Simulation summary

## orthorhombic rubidium copper iodide (RbCu2I3) in Pnma, No. 62
HSE06 results
computed smallest direct gap: 3.59 eV
computed E_g^SOC: 3.38 eV

## NiAs-type vanadium phosphide
GGA-PBEsol results
net magnetic moment μ: 0.00 μ_B/atom

## cubic zirconium nitride (Zr7N8) in Fm-3m, No. 225
r²SCAN results
enthalpy of formation: -1.87 eV per atom

## monoclinic GdMoO4Cl in C2/m, No. 12
r²SCAN results
remark: the magnetic order is undecided
maximum magnetic moment on an individual atom: 6.88 μ_B
magnetisation μ_0M: 0.00 T
E(lowest non-FM order) − E(FM): 0.0 meV per magnetic atom

## orthorhombic Mg-Ti compound MgTi in Cmme, No. 67
GGA-PBEsol results
enthalpy of formation: 0.04 eV per atom

## monoclinic AgMn6As7O24 in P21/m, No. 11
r2SCAN+U results
volume per atom: 12.9 A^3/atom

## orthorhombic CeCo2GeC(1 1 2) surface in Cmcm, No. 63
r²SCAN results
E_vac − E_F: 3.55 eV

## γ-cobalt metavanadate
r2SCAN+U results
computed smallest direct gap: 2.07 eV